Computed values

GGA-PBEsol run on Nb4GaGe (P4/mcc, no. 124) finished: lowest optical-branch frequency at the BZ center (negative for an imaginary mode) = 107.8 cm⁻¹
GGA-PBEsol run on HfNH (F-43m, no. 216), (110) surface, 5.2 Å film finished: ionization potential = 4.62 eV
LDA run on La8Ge3Se5 (R-3m, no. 166), Cl incorporated on the Se sublattice (site 1 of 3), 1 in 10 (remark: doubtful: it includes the strain energy of another functional's geometry) finished: substitution energy = 0.10 eV
r²SCAN run on CuNi2TeO6 (R3, no. 146), Al incorporated on the Cu sublattice, 1 in 4 (remark: doubtful) finished: spin polarization near E_F = -96.53 %, total spin moment per cell = 2 μB, largest atomic spin magnetic moment = 1.646 μB
r2SCAN+SOC run on Ta2Mo (P-3m1, no. 164), (11-20) surface, 9.1 Å film finished: E_vac − E_F = 4.71 eV
r²SCAN run on Cu2InSn (Pmmn) finished: V/N = 18.5 A^3/atom
HSE run on Ca2Pt3ZnSi4 (P-4m2, no. 115), neutral interstitial Si, 40-atom cell finished: N(E) within ~0.4 eV of E_F = 0.301 states/eV per atom
r²SCAN run on Ti3CuAl2 (P2/m), (001) surface, 6.8 Å film finished: mean nearest-neighbour distance = 2.701 Å, slab thickness between the outermost nuclei = 4.844 Å, shortest interatomic distance = 2.651 Å
GGA-PBEsol run on Rb2MnF5 (P4/mmm), Mg substituting for Mn, 1 in 4 (remark: doubtful: the cell isn't fully relaxed) finished: total spin moment per cell = 3.51 μB, largest atomic spin magnetic moment = 3.264 μB
LAK run on CaRh2GeP (I4mm, no. 107), neutral P antisite on the Ge site, 25-atom cell, from the pure elements (remark: doubtful: it includes the strain energy of another functional's geometry) finished: defect formation enthalpy ΔH_f = -0.30 eV
r2SCAN+D3(BJ) run on Zr3GaN (Cmcm, no. 63), O incorporated on the N sublattice, 1 in 6 finished: N(E) within ~0.4 eV of E_F = 0.534 states/eV per atom
r²SCAN run on Zn3In (Cmcm) finished: N(E) within ~0.2 eV of E_F = 0.270 states/eV per atom
LDA (VWN) run on SrCu3 (R-3m, no. 166), (11-20) surface, 8.3 Å film finished: calculated VBM–CBM gap = 0.00 eV
r2SCAN+rVV10 run on Sc2Ge (P4/nmm), (101) surface, 10.6 Å film finished: E_vac − E_F = 2.64 eV
SG4 run on YRe4Si2 (P42/mnm), (001) surface, 4.1 Å film (remark: doubtful: it includes the strain energy of another functional's geometry) finished: specific surface energy = 3.13 J m⁻²
BEEF-vdW run on Ni6ZnGe (P4/mmm) finished: total magnetic moment per atom = 0.18 μB/atom
HSE run on LaYAl2 (P4/mmm, no. 123), Ge incorporated on the Al sublattice, 1 in 16 finished: substitution energy = -0.42 eV
r2SCAN+D3(BJ) run on Ti2CF2 (P-3m1, no. 164), isolated sheet, 2 layers finished: N(E) within ~0.2 eV of E_F = 0.353 states/eV per atom
LDA run on CaPb2Br6 (C2/m, no. 12) (remark: without LO-TO splitting) finished: ω_max(Γ) = 232 cm⁻¹
HSE06+D3 run on CdI2-type calcium iodide (P-3m1, no. 164), isolated sheet, 2 layers finished: ionization potential = 7.42 eV
GGA-PBEsol run on Mg5Sn2 (Ibam), (110) surface, 13.1 Å film finished: specific surface energy = 0.56 J m⁻²
PET-OMat-S (machine-learned potential) run on FeCo3Ni8 (P-31m) finished: lowest optical-branch frequency at the BZ center (negative for an imaginary mode) = 103.9 cm⁻¹
PET-OMat-S (machine-learned potential) run on Sc6GeTe4S (C2/m, no. 12) finished: ΔE_f = -1.22 eV per atom
GGA-PBEsol run on Fe3RhCo2 (P4/mmm) finished: N(E) within ~0.4 eV of E_F = 0.949 states/eV per atom, spin polarization near E_F = -59.73 %, largest atomic spin magnetic moment = 2.929 μB